When HgGaCl4 (space group P-1, triclinic) is calculated with DD-PBE0, the computed bandgap energy is 5.1 eV. We ran rVV10 on C3H7PO2 (space group P-1, triclinic) (P = 4 GPa) (remark: doubtful) and found that its me* is 2.71 m₀.